DFT results

formula & space group & system & theory & remark & result \\
\hline
wurtzite AlN & - & complex of a substitutional titanium impurity at the aluminum site and a substitutional magnesium impurity at the aluminum site, charge +1, spin 1/2, about Cs symmetry, nucleus: Mg with 4 N at 1.98 to 2.21 Å, part of the defect, 2.21 Å from the atom with the most spin & PBEsol on HSE06 geometries & - & e²qQ/h for ²⁵Mg 14.3 MHz; spin-up minus spin-down electron count in the atom's Voronoi cell 0.021 electrons \\
α-Al2O3 & R-3c & F on O's site next to Mg on Al's site, charge +1, spin 1/2, about C1 symmetry, nucleus: Mg with 1 F at 1.93 Å and 5 O at 1.93 to 2.22 Å, part of the defect, 2.22 Å from the atom with the most spin & r2SCAN on HSE06 geometries & HSE06, which gave the structure, may spread the hole too far & e²qQ/h for ²⁵Mg 15.8 MHz; spin-up minus spin-down electron count in the atom's Voronoi cell 0.004 electrons \\
α-GaN & - & complex of a substitutional magnesium impurity at the gallium site and a substitutional aluminum impurity at the gallium site, charge 0, spin 1/2, about C1 symmetry, nucleus: Mg with 4 N at 2.04 to 2.05 Å, part of the defect, 2.05 Å from the atom with the most spin & DD-PBE0 on HSE06 geometries & may not be the lowest state of this charge; not fully relaxed; the cell is far too small for this state & e²qQ/h for ²⁵Mg -1.14 MHz; spin-up minus spin-down electron count in the atom's Voronoi cell 0.001 electrons \\
rock salt MgO & - & substitutional chromium impurity at the magnesium site, charge +2, spin 1, about C2h symmetry, nucleus: Mg with 6 O at 2.06 to 2.14 Å, 3.01 Å from the atom with the most spin, mean of 8 alike & r2SCAN on HSE06 geometries & - & e²qQ/h for ²⁵Mg -1.76 MHz; spin-up minus spin-down electron count in the atom's Voronoi cell 0.002 electrons \\
ordered Hf0.5Zr0.5O2 & No. 7 & complex of a substitutional titanium impurity at the hafnium site and a substitutional magnesium impurity at the hafnium site, polar orthorhombic phase, Hf and Zr in alternate (001) planes, charge -1, spin 1/2, about C1 symmetry, nucleus: Mg with 6 O at 2.08 to 2.34 Å, part of the defect, 2.1 Å from the atom with the most spin & PBEsol on HSE06 geometries & this charge is never the stable one & e²qQ/h for ²⁵Mg 4.91 MHz; spin-up minus spin-down electron count in the atom's Voronoi cell -0.004 electrons \\
cubic diamond (C) & - & complex of substitutional nitrogen and substitutional magnesium, charge +1, spin 1, about C3v symmetry, nucleus: Mg with 1 N at 1.80 Å and 11 C at 1.87 to 2.55 Å, part of the defect, 1.87 Å from the atom with the most spin & DD-PBE0 on HSE06 geometries & - & e²qQ/h for ²⁵Mg -16.8 MHz; spin-up minus spin-down electron count in the atom's Voronoi cell 0.127 electrons \\
4H-SiC & - & complex of a native carbon interstitial and a substitutional magnesium impurity at the silicon site, 4H polytype, charge -1, spin 1/2, on the quasi-cubic site of Si, about Cs symmetry, nucleus: Mg with 5 C at 2.05 to 2.22 Å, part of the defect, 2.22 Å from the atom with the most spin & HSE06 hybrid DFT & - & e²qQ/h for ²⁵Mg 17.1 MHz; asymmetry parameter η 0.22; spin-up minus spin-down electron count in the atom's Voronoi cell 0.001 electrons \\
monoclinic ZrO2 & - & complex of a substitutional magnesium impurity at the zirconium site and a substitutional fluorine impurity at the oxygen site, charge 0, spin 1/2, on the O site with 3 Zr at a mean 2.09 Å, about C1 symmetry, nucleus: Mg with 1 F at 2.06 Å and 6 O at 2.14 to 2.45 Å, part of the defect, 2.18 Å from the atom with the most spin & DD-PBE0 on HSE06 geometries & this charge is never the stable one & e²qQ/h for ²⁵Mg -4.33 MHz; spin-up minus spin-down electron count in the atom's Voronoi cell -0.003 electrons \\